When GeScBiTe₄ in Cmme, #67 is calculated with LDA (remark: doubtful: it includes the strain energy of another functional's geometry), the energy of formation is -0.4 eV per atom.

We ran PBEsol on MnZn₂O₃ in Cm, #8 and found that its energy of formation is -1.4 eV per atom.

We ran PBE on SnGeSi₆ in P-42m, #111 and found that its energy of formation is 0.1 eV per atom.

When PbTi₂HfO₆ in R32, #155 is calculated with r²SCAN (remark: doubtful: it includes the strain energy of another functional's geometry), the energy of formation is -2.7 eV per atom.

We ran RPBE on TaMoN₂ in P-6m2, #187 (remark: doubtful: it includes the strain energy of another functional's geometry) and found that its energy of formation is -0.6 eV per atom.

When MoZrTi₂Si₄ in Pmmm, #47 is calculated with PBEsol, the energy of formation is -0.5 eV per atom.

When Ti₅CN₄ in C2/m, #12 is calculated with LAK (remark: doubtful: it includes the strain energy of another functional's geometry), the energy of formation is -1.7 eV per atom.

We ran MACE-MPA-0+D3(BJ) (machine-learned potential) on Ca2TiPtO6 in C2/m and found that its energy of formation is -2.6 eV per atom.

When TlGaOSe in Pmm2, #25 is calculated with PBEsol, the energy of formation is -0.8 eV per atom.

When Sc5AlN6 in C2/m is calculated with PBE, the energy of formation is -1.8 eV per atom.

We ran PBE on Hf₃Zr₆W₄Ni in P6₃/mmc, #194 and found that its energy of formation is -0.1 eV per atom.

When GaAl5P5As in Cm is calculated with LDA (remark: doubtful: it includes the strain energy of another functional's geometry), the energy of formation is -0.5 eV per atom.

We ran r²SCAN on Sr₂HfMnO₆ in I4/m, #87 (remark: doubtful: it includes the strain energy of another functional's geometry) and found that its energy of formation is -3.2 eV per atom.

We ran SevenNet-l3i5 (machine-learned potential) on YTi₂S₄I in P4/mmm, #123 and found that its energy of formation is -1.4 eV per atom.

We ran PBE+U on Ca₃CoGe₂O₈ in C2/c, #15 and found that its energy of formation is -2.6 eV per atom.

We ran PET-OMAD-S (machine-learned potential) on ScTe (scandium monotelluride) in P6₃/mmc, #194 (starting from the P63/mmc structure) and found that its energy of formation is -1.2 eV per atom.

When K₆SiTe in Pmmm, #47 is calculated with PET-MAD-S 1.6 (machine-learned potential), the energy of formation is -0.3 eV per atom.

When MgCdSe₂ in R3m, #160 is calculated with PBEsol, the energy of formation is -0.9 eV per atom.

We ran PBEsol on EuTe (europium telluride) in Fm-3m, #225 and found that its energy of formation is -1.7 eV per atom. Experimentally, EuTe (Fm-3m) has a formation enthalpy of -389.9 kJ/mol (rock-salt, 298 K).

When As2FeAlO6 in R3m is calculated with PBE (remark: doubtful: it includes the strain energy of another functional's geometry), the energy of formation is -1.5 eV per atom.

We ran PBE+D3 on Al₂PAs in R3m, #160 (remark: doubtful: it includes the strain energy of another functional's geometry) and found that its energy of formation is -0.6 eV per atom.

When PbZnTe₂ in P-6m2, #187 is calculated with PBE+D3(BJ), the energy of formation is -0.1 eV per atom.

When BaFe₂ZrO₆ in P4/mmm, #123 is calculated with revTPSS (remark: doubtful: it includes the strain energy of another functional's geometry), the energy of formation is -2.0 eV per atom.

When Cd₅Hg₃S₇Se in R3m, #160 is calculated with LDA, the energy of formation is -0.6 eV per atom.